Calculated properties

[PBEsol] HfZr (P-6m2, #187), +1% biaxial strain in the (0001) plane: minimum optical phonon frequency ω_min at the Γ point (imaginary modes negative) = 82.86 cm-1
[HSE06] KScTe2 (P63/mmc, #194): minimum optical phonon frequency ω_min at the Γ point (imaginary modes negative) = 30.27 cm-1